With DFT (r2SCAN), we obtain for Ti6GaGe (space group P-6m2) an elongation of the equilibrium crystal habit of 1.05, a flatness of the equilibrium crystal habit of 1, a Wulff-averaged surface energy of 2.01 J/m2, a formation energy of a 5 nm nanoparticle of -0.143 eV/atom and a Wadell sphericity of the Wulff polyhedron of 0.95.
Calculations on MgCu2SiTe4 (space group I-42m, no. 121) with r2SCAN+rVV10 yield an elongation of the equilibrium crystal habit of 1, a flatness of the equilibrium crystal habit of 1.18, a Wulff-averaged surface energy of 0.53 J/m2, a formation energy of a 5 nm nanoparticle of -0.202 eV/atom, a Wadell sphericity of the Wulff polyhedron of 0.95 and an area fraction of {001} facets in the Wulff shape of 15.8 %.
With r2SCAN+rVV10, we obtain for InRhCa (space group Pnma, no. 62) an elongation of the equilibrium crystal habit of 1.03, a flatness of the equilibrium crystal habit of 1.06, a largest {hkl} Wulff area fraction of 24 %, a Wulff-averaged surface energy of 1.16 J/m2, a formation energy of a 5 nm nanoparticle of -0.402 eV/atom and a Wadell sphericity of the Wulff polyhedron of 0.96.
With r2SCAN+rVV10, we obtain for Zn2GeSiAs4 (space group I-4, no. 82) an elongation of the equilibrium crystal habit of 1.02, a flatness of the equilibrium crystal habit of 1, a largest {hkl} Wulff area fraction of 38 %, a Wulff-averaged surface energy of 0.93 J/m2, a formation energy of a 5 nm nanoparticle of -0.082 eV/atom and a Wadell sphericity of the Wulff polyhedron of 0.95.
Calculations on NiScY2 (space group Pnma, no. 62) with DFT (r2SCAN) yield an elongation of the equilibrium crystal habit of 1.01, a flatness of the equilibrium crystal habit of 1.01, a largest {hkl} Wulff area fraction of 18 %, a Wulff-averaged surface energy of 1.21 J/m2, a formation energy of a 5 nm nanoparticle of 0.030 eV/atom and a Wadell sphericity of the Wulff polyhedron of 0.97.
With r2SCAN+rVV10, we obtain for Ti2Li2Sb2O (space group I4/mmm, no. 139) an elongation of the equilibrium crystal habit of 1, a flatness of the equilibrium crystal habit of 2.26, a largest {hkl} Wulff area fraction of 50 %, a Wulff-averaged surface energy of 0.74 J/m2, a formation energy of a 5 nm nanoparticle of -1.187 eV/atom and a Wadell sphericity of the Wulff polyhedron of 0.82.
With r2SCAN+rVV10, we obtain for AlSc2Si (space group Amm2, no. 38) an elongation of the equilibrium crystal habit of 1.06, a flatness of the equilibrium crystal habit of 1.14, a largest {hkl} Wulff area fraction of 53 %, a Wulff-averaged surface energy of 1.464 J/m2, a formation energy of a 5 nm nanoparticle of -0.429 eV/atom and a Wadell sphericity of the Wulff polyhedron of 0.90.
Calculations on Y2TeSe (space group R3m, no. 160) with r2SCAN+rVV10 yield an elongation of the equilibrium crystal habit of 1.03, a flatness of the equilibrium crystal habit of 1, a largest {hkl} Wulff area fraction of 53 %, a Wulff-averaged surface energy of 0.92 J/m2, a formation energy of a 5 nm nanoparticle of -1.638 eV/atom and a Wadell sphericity of the Wulff polyhedron of 0.92.
Calculations on Y5Hg3 (space group P63/mcm) with r2SCAN+rVV10 yield an elongation of the equilibrium crystal habit of 1, a flatness of the equilibrium crystal habit of 1.19, a largest {hkl} Wulff area fraction of 21 %, a Wulff-averaged surface energy of 1.149 J/m2, a formation energy of a 5 nm nanoparticle of -0.212 eV/atom and a Wadell sphericity of the Wulff polyhedron of 0.98.
Calculations on Pd5ScTe (space group P4/mmm, no. 123) with DFT (r2SCAN) yield an elongation of the equilibrium crystal habit of 1, a flatness of the equilibrium crystal habit of 1.82, a largest {hkl} Wulff area fraction of 36 %, a Wulff-averaged surface energy of 0.982 J/m2, a formation energy of a 5 nm nanoparticle of -0.494 eV/atom and a Wadell sphericity of the Wulff polyhedron of 0.89.
With DFT (r2SCAN), we obtain for L10 PtFe an elongation of the equilibrium crystal habit of 1.02, a flatness of the equilibrium crystal habit of 1, a Wulff-averaged surface energy of 1.963 J/m2, a formation energy of a 5 nm nanoparticle of -0.118 eV/atom and a Wadell sphericity of the Wulff polyhedron of 0.92.
With r2SCAN+rVV10, we obtain for ScNdSb (space group I4/mmm, no. 139) an elongation of the equilibrium crystal habit of 1, a flatness of the equilibrium crystal habit of 1.172, a largest {hkl} Wulff area fraction of 42 %, a Wulff-averaged surface energy of 1.10 J/m2, a formation energy of a 5 nm nanoparticle of -0.796 eV/atom and a Wadell sphericity of the Wulff polyhedron of 0.94.
With DFT (r2SCAN), we obtain for Ti5C4O (space group R-3m, no. 166) an elongation of the equilibrium crystal habit of 1, a flatness of the equilibrium crystal habit of 1.27, a largest {hkl} Wulff area fraction of 76 %, a Wulff-averaged surface energy of 1.647 J/m2, a formation energy of a 5 nm nanoparticle of -1.221 eV/atom and a Wadell sphericity of the Wulff polyhedron of 0.84.
With DFT (r2SCAN), we obtain for SrBa3O4 (space group Pm-3m, no. 221) an elongation of the equilibrium crystal habit of 1, a flatness of the equilibrium crystal habit of 1, a largest {hkl} Wulff area fraction of 100 %, a Wulff-averaged surface energy of 0.41 J/m2, a formation energy of a 5 nm nanoparticle of -2.700 eV/atom and a Wadell sphericity of the Wulff polyhedron of 0.806.
Calculations on Hf5Si3N (space group P63/mcm, no. 193) with r2SCAN+rVV10 yield an elongation of the equilibrium crystal habit of 1, a flatness of the equilibrium crystal habit of 1.1, a largest {hkl} Wulff area fraction of 45 %, a Wulff-averaged surface energy of 2.394 J/m2, a formation energy of a 5 nm nanoparticle of -0.840 eV/atom and a Wadell sphericity of the Wulff polyhedron of 0.96.
With r2SCAN+rVV10, we obtain for GaCsS2-mC16 an elongation of the equilibrium crystal habit of 2.67, a flatness of the equilibrium crystal habit of 1.14, a largest {hkl} Wulff area fraction of 38 %, a Wulff-averaged surface energy of 0.26 J/m2, a formation energy of a 5 nm nanoparticle of -1.185 eV/atom and a Wadell sphericity of the Wulff polyhedron of 0.81.
With r2SCAN+rVV10, we obtain for TiP2 (space group Pnma, no. 62) an elongation of the equilibrium crystal habit of 1.04, a flatness of the equilibrium crystal habit of 1.03, a largest {hkl} Wulff area fraction of 23 %, a Wulff-averaged surface energy of 1.429 J/m2, a formation energy of a 5 nm nanoparticle of -0.761 eV/atom and a Wadell sphericity of the Wulff polyhedron of 0.96.
With r2SCAN+rVV10, we obtain for Sn3BiLiTe5 (space group R3m, no. 160) an elongation of the equilibrium crystal habit of 1 and a Wadell sphericity of the Wulff polyhedron of 0.94.
With r2SCAN+rVV10, we obtain for CoSc6Sb2 (space group P-62m, no. 189) an elongation of the equilibrium crystal habit of 1.13, a flatness of the equilibrium crystal habit of 1, a largest {hkl} Wulff area fraction of 26 %, a Wulff-averaged surface energy of 1.32 J/m2, a formation energy of a 5 nm nanoparticle of -0.442 eV/atom and a Wadell sphericity of the Wulff polyhedron of 0.97.
With DFT (r2SCAN), we obtain for Ac5C2Br9 (space group P-1, no. 2) (remark: with most of the surface rearranged) an elongation of the equilibrium crystal habit of 1.15, a flatness of the equilibrium crystal habit of 1.17, a largest {hkl} Wulff area fraction of 25 %, a Wulff-averaged surface energy of 0.297 J/m2 and a formation energy of a 5 nm nanoparticle of -1.842 eV/atom.
With DFT (r2SCAN), we obtain for Rh7Mg4Ge6 (space group Im-3m, no. 229) an elongation of the equilibrium crystal habit of 1, a flatness of the equilibrium crystal habit of 1, a Wulff-averaged surface energy of 1.46 J/m2, a formation energy of a 5 nm nanoparticle of -0.414 eV/atom and a Wadell sphericity of the Wulff polyhedron of 0.98.
Calculations on Ru2MgO6 (space group P42/mnm, no. 136) with DFT (r2SCAN) yield an elongation of the equilibrium crystal habit of 1.26, a flatness of the equilibrium crystal habit of 1, a Wulff-averaged surface energy of 1.279 J/m2 and a formation energy of a 5 nm nanoparticle of -1.420 eV/atom.
With DFT (r2SCAN), we obtain for Heusler GaMnCo2 an elongation of the equilibrium crystal habit of 1, a flatness of the equilibrium crystal habit of 1, a largest {hkl} Wulff area fraction of 38 %, a Wulff-averaged surface energy of 2.12 J/m2, a formation energy of a 5 nm nanoparticle of -0.037 eV/atom and a Wadell sphericity of the Wulff polyhedron of 0.98.
Calculations on ZnSr2O3 (space group C2/c, no. 15) with DFT (r2SCAN) yield an elongation of the equilibrium crystal habit of 1.09, a flatness of the equilibrium crystal habit of 1.218, a largest {hkl} Wulff area fraction of 25 %, a Wulff-averaged surface energy of 0.91 J/m2, a formation energy of a 5 nm nanoparticle of -2.423 eV/atom and a Wadell sphericity of the Wulff polyhedron of 0.92.